HfTiZr2O8 (space group P-42m), -1.5% uniaxial strain along [001] by GW (G0W0 from PBE) => calculated minimum vertical band gap 5.185 eV
trigonal lanthanum aluminium oxide (space group P3m1, trigonal) by revPBE => calculated Eg 2.48 eV [observed: LaAlO3 (perovskite, R-3c): band gap 5.6 eV]
cubic Cs2LiIrC6N6 (space group Fm-3m, cubic), (001) in-plane biaxial strain of +3.6%, no out-of-plane cell relaxation by DFT-LDA (remark: doubtful) => electron effective mass 1.67 m_e
rhombohedral ordered Ge0.75Si0.25 (space group R-3m, rhombohedral) by PET-MAD-S 1.6 (machine-learned potential) (remark: without LO-TO splitting) => highest phonon wavenumber at q = 0 (without LO–TO splitting) 465 cm^-1
tetragonal WAg3 (space group I4/mmm, tetragonal) by DFT (PBE) => ΔEf 0.84 eV per atom
trigonal TiPt2Se6 (space group P-3m1, trigonal), under biaxial strain of +1.2% in the (0001) plane by GFN1-xTB (tight binding) => mean atomic volume 18.9 Å³/atom
Ge2CO6 (space group C2) by DFT (PBEsol) => shortest O–neighbor distance in the first coordination shell 1.394 Å, longest O bond length in the first coordination shell 1.738 Å
BiAlO3 (space group R3m), +1.5% uniaxial strain along [11-20] by DFT (PBE) => direction-averaged hole mass mh (harmonic mean) 1.420 m_e, E_strain 1.287 meV atom⁻¹, longitudinal stress in uniaxial tension (+) or compression (−) 2.537 GPa
InHgO (space group P4/mmm) by MS2 => N(E) within ~0.2 eV of EF 0.385 states/eV per atom
rhombohedral ScTlSe2 (space group R-3m, rhombohedral), uniaxial [0001] strain of -2.4% by r2SCAN meta-GGA => lowest Γ-point phonon frequency excluding acoustic modes (imaginary reported as negative) 49.87 cm^-1
rhombohedral ordered ScCl1.5Br1.5 (space group R3, rhombohedral) by PBE+D3(BJ) (remark: without LO-TO splitting) => highest phonon wavenumber at q = 0 (without LO–TO splitting) 325 cm^-1
orthorhombic LaSO (space group Cmce, orthorhombic) by MACE-MPA-0 (machine-learned potential) => lowest Γ-point phonon frequency excluding acoustic modes (imaginary reported as negative) 105.6 cm^-1
B2 MgLi (space group Pm-3m) by DFT (PBEsol) => calculated Eg 0.00 eV
Li2VTaO6 (space group R3), on the lattice of Li2NbTaO6 by DFT (PBE) => average distance from each atom to its closest neighbor 1.886 Å, average distance from the V site to its 6 nearest neighbors 1.954 Å
24R-carborundum (space group R3m, rhombohedral), under biaxial strain of +2% in the (0001) plane by DFT (PBEsol) => lattice constant a 3.143 Å, c-axis lattice parameter 60.20 Å, volumetric mass density 3.103 g/cm3, average distance from each atom to its closest neighbor 1.894 Å, shortest Si–neighbor distance in the first coordination shell 1.892 Å, longest Si bond length in the first coordination shell 1.917 Å [observed: unstrained SiC (21R, R3m): a = 3.08, c = 52.89 Å; unstrained SiC (alpha, P63mc): density 3.15 g/cm³ (single crystal)]
rhombohedral Ga2SeTe2 (space group R-3m, rhombohedral) by rev-vdW-DF2 => mean atomic volume 25.1 Å³/atom
tetragonal KNa2AgO2 (space group I4mm, tetragonal) by r2SCAN+D4 (remark: without LO-TO splitting) => highest phonon wavenumber at q = 0 (without LO–TO splitting) 539 cm^-1
orthorhombic CsMnAuF6 (space group Imma, orthorhombic) by r2SCAN meta-GGA => net magnetic moment μ 0.40 μB/atom
hexagonal TaHfS2Se2 (space group P-6m2, hexagonal), lattice parameters set to TaMoS2Se2 values by rev-vdW-DF2 => average distance from each atom to its closest neighbor 2.547 Å, average distance from the Hf site to its 6 nearest neighbors 2.623 Å
hexagonal Na3Cl2Br (space group P-6m2, hexagonal) by DFT (PBE) => lowest Γ-point phonon frequency excluding acoustic modes (imaginary reported as negative) 53.55 cm^-1
HfZrN2 (space group P4/mmm) by DFT (PBEsol) => N(E) within ~0.2 eV of EF 0.299 states/eV per atom, mean Fermi speed 10.51 10⁵ m/s
rhombohedral Li4PCl (space group R-3m, rhombohedral) by DFT (PBEsol) (remark: doubtful) => low-frequency dielectric constant 31.7
orthorhombic ScPb2BiO6 (space group Pmm2, orthorhombic) by DFT (PBEsol) => ΔEf -1.65 eV per atom
tetragonal FePtNi6 (space group P4/mmm, tetragonal), under +1.12% shear between [100] and [001] by r2SCAN meta-GGA => N(E) within ~0.2 eV of EF 0.965 states/eV per atom, DOS spin polarization near EF -66.99 %, largest local spin magnetic moment μ_spin 3.103 μB